Simulation summary

Task: estimate the DFT-r2SCAN result for tetragonal YbNi$_{2}$P$_{2}$ (I4/mmm, tetragonal).
Answer: colour CIELAB (L*) 72, colour CIELAB (a*) 3, colour CIELAB (b*) 5 and colour CIELAB (C*) 6

Q: What does DFT-r2SCAN give for orthorhombic La$_{3}$Ni$_{2}$Sn$_{2}$ (Immm, orthorhombic)?
A: The colour CIELAB (L*) is 74, the colour CIELAB (a*) is -2, the colour CIELAB (b*) is 3 and the colour CIELAB (C*) is 4.

Q: What does DFT-r2SCAN give for orthorhombic Rh$_{4}$Pt (Immm, orthorhombic)?
A: The colour CIELAB (L*) is 92, the colour CIELAB (a*) is 0.00, the colour CIELAB (b*) is 3 and the colour CIELAB (C*) is 3.

Q: What does DFT-r2SCAN give for PtIn4 (P4/mmm)?
A: The colour CIELAB (L*) is 84, the colour CIELAB (a*) is 1, the colour CIELAB (b*) is -4 and the colour CIELAB (C*) is 5.

Task: estimate the DFT-r2SCAN result for monoclinic Sr$_{3}$Ag$_{4}$Si$_{2}$ (C2/m, monoclinic).
Answer: colour CIELAB (L*) 83, colour CIELAB (a*) -3, colour CIELAB (b*) 9 and colour CIELAB (C*) 10

Task: estimate the DFT-r2SCAN result for ScTiO (P4/nmm).
Answer: colour CIELAB (L*) 70, colour CIELAB (a*) 7, colour CIELAB (b*) 11 and colour CIELAB (C*) 13

Q: What does DFT-r2SCAN give for BaCu2Al5 (Immm)?
A: The colour CIELAB (L*) is 83, the colour CIELAB (a*) is -1, the colour CIELAB (b*) is -1 and the colour CIELAB (C*) is 1.

Task: estimate the DFT-r2SCAN result for orthorhombic NiCuGa$_{2}$ (Pnma, orthorhombic).
Answer: colour CIELAB (L*) 81, colour CIELAB (a*) -3, colour CIELAB (b*) 5 and colour CIELAB (C*) 6

Q: What does DFT-r2SCAN give for Ni5Si3 (P63/mcm)?
A: The colour CIELAB (L*) is 76, the colour CIELAB (a*) is -1, the colour CIELAB (b*) is 5 and the colour CIELAB (C*) is 5.

Q: What does DFT-r2SCAN give for monoclinic Ca$_{3}$Pd$_{4}$Zn$_{2}$ (C2/m, monoclinic)?
A: The colour CIELAB (L*) is 78, the colour CIELAB (a*) is 0.00, the colour CIELAB (b*) is 7 and the colour CIELAB (C*) is 7.

Q: What does DFT-r2SCAN give for tetragonal Ag$_{5}$Au$_{3}$ (I$\bar{4}$m2, tetragonal)?
A: The colour CIELAB (L*) is 96, the colour CIELAB (a*) is -11, the colour CIELAB (b*) is 32 and the colour CIELAB (C*) is 34.

Task: estimate the DFT-r2SCAN result for monoclinic CaPtAl$_{11}$ (C2/m, monoclinic).
Answer: colour CIELAB (L*) 90, colour CIELAB (a*) 0.00, colour CIELAB (b*) 0.00 and colour CIELAB (C*) 0.00

Task: estimate the DFT-r2SCAN result for La3Rh8Sn (R3m).
Answer: colour CIELAB (L*) 81, colour CIELAB (a*) 4, colour CIELAB (b*) 5 and colour CIELAB (C*) 6

Task: estimate the DFT-r2SCAN result for TiCrPt6 (P4/mmm).
Answer: colour CIELAB (L*) 82, colour CIELAB (a*) 0.00, colour CIELAB (b*) -3 and colour CIELAB (C*) 3

Task: estimate the DFT-r2SCAN result for orthorhombic Nb$_{5}$WMo$_{6}$ (Immm, orthorhombic).
Answer: colour CIELAB (L*) 79, colour CIELAB (a*) 3, colour CIELAB (b*) -3 and colour CIELAB (C*) 4

Q: What does DFT-r2SCAN give for tetragonal CrCoRh$_{4}$Ga$_{2}$ (P4/mmm, tetragonal)?
A: The colour CIELAB (L*) is 79, the colour CIELAB (a*) is 0.00, the colour CIELAB (b*) is 4 and the colour CIELAB (C*) is 4.

Q: What does DFT-r2SCAN give for tetragonal Nb$_{2}$MnRu (P4/mmm, tetragonal)?
A: The colour CIELAB (L*) is 82, the colour CIELAB (a*) is -4, the colour CIELAB (b*) is 1 and the colour CIELAB (C*) is 4.

Task: estimate the DFT-r2SCAN result for Ti6PdN (P-1).
Answer: colour CIELAB (L*) 79, colour CIELAB (a*) 1, colour CIELAB (b*) 3 and colour CIELAB (C*) 3

Task: estimate the DFT-r2SCAN result for orthorhombic SrPd$_{5}$Bi$_{2}$ (Immm, orthorhombic).
Answer: colour CIELAB (L*) 79, colour CIELAB (a*) 1, colour CIELAB (b*) 7 and colour CIELAB (C*) 7

Q: What does DFT-r2SCAN give for EuIrIn4 (Cmcm)?
A: The colour CIELAB (L*) is 81, the colour CIELAB (a*) is 0.00, the colour CIELAB (b*) is 2 and the colour CIELAB (C*) is 2.

Task: estimate the DFT-r2SCAN result for hexagonal SrIn$_{6}$Sn$_{4}$ (P$\bar{6}$m2, hexagonal).
Answer: colour CIELAB (L*) 89, colour CIELAB (a*) 0.00, colour CIELAB (b*) -2 and colour CIELAB (C*) 2

Q: What does DFT-r2SCAN give for Y3Mg3RhAu2 (P-62m)?
A: The colour CIELAB (L*) is 81, the colour CIELAB (a*) is 0.00, the colour CIELAB (b*) is 8 and the colour CIELAB (C*) is 8.

Q: What does DFT-r2SCAN give for tetragonal Y$_{3}$C$_{5}$ (P4/mmm, tetragonal)?
A: The colour CIELAB (L*) is 71, the colour CIELAB (a*) is -1, the colour CIELAB (b*) is 24 and the colour CIELAB (C*) is 24.

Task: estimate the DFT-r2SCAN result for tetragonal Y$_{4}$Pd$_{15}$Sn (P4/mmm, tetragonal).
Answer: colour CIELAB (L*) 76, colour CIELAB (a*) 2, colour CIELAB (b*) -7 and colour CIELAB (C*) 7

Q: What does DFT-r2SCAN give for PrAuPb (P63/mmc)?
A: The colour CIELAB (L*) is 75, the colour CIELAB (a*) is 3, the colour CIELAB (b*) is 2 and the colour CIELAB (C*) is 4.

Task: estimate the DFT-r2SCAN result for orthorhombic TiMoSi (Pnma, orthorhombic).
Answer: colour CIELAB (L*) 79, colour CIELAB (a*) 0.00, colour CIELAB (b*) 5 and colour CIELAB (C*) 5

Task: estimate the DFT-r2SCAN result for tetragonal tricopper silicide (I4/mmm, tetragonal).
Answer: colour CIELAB (L*) 86, colour CIELAB (a*) -2, colour CIELAB (b*) 16 and colour CIELAB (C*) 16

Q: What does DFT-r2SCAN give for isoferroplatinum (FePt$_{3}$)?
A: The colour CIELAB (L*) is 87, the colour CIELAB (a*) is 1, the colour CIELAB (b*) is 1 and the colour CIELAB (C*) is 2.

Task: estimate the DFT-r2SCAN result for orthorhombic TiPdCu (Pnma, orthorhombic).
Answer: colour CIELAB (L*) 76, colour CIELAB (a*) 0.00, colour CIELAB (b*) 1 and colour CIELAB (C*) 1

Q: What does DFT-r2SCAN give for tetragonal NiPdCu$_{2}$ (P4/mmm, tetragonal)?
A: The colour CIELAB (L*) is 84, the colour CIELAB (a*) is 0.00, the colour CIELAB (b*) is 4 and the colour CIELAB (C*) is 4.

Q: What does DFT-r2SCAN give for orthorhombic Pd$_{3}$InSb$_{2}$ (Cmcm, orthorhombic)?
A: The colour CIELAB (L*) is 84, the colour CIELAB (a*) is -1, the colour CIELAB (b*) is 7 and the colour CIELAB (C*) is 7.

Q: What does DFT-r2SCAN give for orthorhombic Sr$_{4}$AgAu$_{3}$ (Pmm2, orthorhombic)?
A: The colour CIELAB (L*) is 74, the colour CIELAB (a*) is 10, the colour CIELAB (b*) is 4 and the colour CIELAB (C*) is 11.